Calculated properties

According to PET-OMat-S (machine-learned potential), TiNiSi2 in Pmn21 has a cell volume per atom of 13.1 Å³ per atom.
According to r2SCAN, intermetallic AgCuSn in I4/mmm (uniaxially strained by +2% along [110], zero transverse strain) has a density of electronic states g(E) within roughly 0.2 eV on either side of the Fermi level of 0.313 states/eV per atom, an energy relative to the unstrained structure of 2.496 meV/atom and a uniaxial tensile stress (negative in compression) of 1.880 GPa.
At the GFN1-xTB (tight binding) level, Si3GeSn2 in Imm2 shows a cell volume per atom of 25.5 Å³ per atom.
According to PET-MAD-S 1.6 (machine-learned potential), Rb2CaHfSe4 in C2/m (+3.6% uniaxial strain along [100], other dimensions held) has an energy relative to the unstrained structure of 8.437 meV/atom and a uniaxial tensile stress (negative in compression) of 2.416 GPa.
At the r2SCAN level, ZnSnO3 in R3c (remark: doubtful: it includes the strain energy of another functional's geometry) shows a formation energy of -1.80 eV/atom.
According to HSE06@PBE, an atomically thin sheet of Bi3SbTe6 (uniaxial Δa/a_0 = +0.5%, with a the shortest lattice vector) has a calculated minimum vertical band gap of 1.601 eV.
At the r2SCAN level, the indium scandium nitride InSc2N3 in P-3m1 shows a cell volume per atom of 11.9 Å³ per atom.
According to r2SCAN+rVV10, Nb2Ta2C3Si in R3m has a density of electronic states g(E) within roughly 0.2 eV on either side of the Fermi level of 0.504 states/eV per atom.
At the PBEsol level, ordered Ge1.5Si1.5N4 in P-6 shows a unit-cell edge length a of 7.833 Å, a length of lattice vector c of 2.994 Å, a mass density of 4.323 g cm⁻³, a mean NN distance of 1.766 Å, a shortest Ge–neighbor distance in the first coordination shell of 1.822 Å and a longest Ge–X distance (X = first-shell neighbor) of 1.855 Å.
At the PET-OMat-S (machine-learned potential) level, cobalt aluminide (CoAl) in R-3m shows a formation energy of -0.26 eV/atom. Experiment gives CoAl (Pm-3m) a formation enthalpy of -26 kcal/mol (298 K).
According to PBEsol, an atomically thin sheet of BiSbS3 (remark: doubtful) has an ionization energy of 6.09 eV.
At the r2SCAN level, ordered Sc0.75Al0.25N in R-3m shows a bulk modulus of 224 GPa.
According to PBE, the indium gallium aluminum oxide In2GaAlO6 in R3 (remark: doubtful: it includes the strain energy of another functional's geometry) has a formation energy of -1.91 eV/atom.
According to PBEsol, copper(I) phosphide (Cu3P) in P-3m1 has a unit-cell edge length a of 3.991 Å, a length of lattice vector c of 7.136 Å, a mass density of 7.476 g cm⁻³ and a mean NN distance of 2.330 Å. When it is measured, a = 4.092, c = 7.186 Å (high-temperature hexagonal, modification stable above 550 C). When Cu3P (Cu3As type) is measured, the density is 7.15 g/cm³ (298 K).
At the PBE level, intermetallic MgY4ScOs2 in R-3m shows a unit-cell edge length a of 5.012 Å, a length of lattice vector c of 24.74 Å, a mass density of 7.454 g cm⁻³, a mean NN distance of 3.049 Å, a shortest Os–neighbor distance in the first coordination shell of 3.033 Å and a longest Os–X distance (X = first-shell neighbor) of 3.599 Å.
According to PBEsol, CaCu5-type YCu5 in P6/mmm (-1.5% biaxial strain in the (0001) plane) has an energy relative to the unstrained structure of 4.494 meV/atom and an average in-plane stress (σ_xx + σ_yy)/2 (tensile > 0) of -3.042 GPa.
According to PBE+D3(BJ), W2S3Se in Pmm2 (-1% uniaxial strain along [001]) has a unit-cell edge length a of 3.191 Å, a lattice constant b of 12.36 Å, a length of lattice vector c of 5.457 Å, a mass density of 8.377 g cm⁻³, a mean NN distance of 2.422 Å and a shortest Se–neighbor distance in the first coordination shell of 2.521 Å.
According to PBE, the strontium hafnium hydride SrHfH6 in R-3m has a unit-cell edge length a of 3.551 Å, a length of lattice vector c of 18.52 Å, a mass density of 6.705 g cm⁻³ and a mean NN distance of 2.014 Å.
At the PBE level, Ga8P3As2Sb3 in Pm (+1.2% equibiaxial strain in (100)) shows a cell volume per atom of 25.3 Å³ per atom.
According to PBE, barium aluminum tantalate (Ba2AlTaO6) in P4/mmm has a unit-cell edge length a of 4.041 Å, a length of lattice vector c of 8.133 Å, a mass density of 7.234 g cm⁻³ and a mean NN distance of 2.153 Å.
At the PBEsol level, Sn4GeS3Te2 in Cm (+4.5% uniaxial strain parallel to [010]) (remark: doubtful) shows a unit-cell edge length a of 7.116 Å, a length of lattice vector c of 16.98 Å, a mean NN distance of 2.843 Å, a shortest Te–neighbor distance in the first coordination shell of 2.897 Å, a longest Te–X distance (X = first-shell neighbor) of 3.213 Å and a mean strain normal to the load axis of -1.519 %.
According to PET-OMAD-S (machine-learned potential), intermetallic NbWMo2 in Pm (+1.5% equibiaxial strain in (001)) has a cell volume per atom of 16.1 Å³ per atom.
According to revPBE+D3(BJ), Ga2In2SSe3 in R3m (+1.6% equibiaxial strain in (0001)) has a calculated minimum vertical band gap of 0.231 eV.
At the PET-MAD-S 1.6 (machine-learned potential) level, BaCaPd2Si2 in Pmm2 shows a lowest optical phonon frequency at Γ (imaginary shown as negative) of 76.60 cm-1.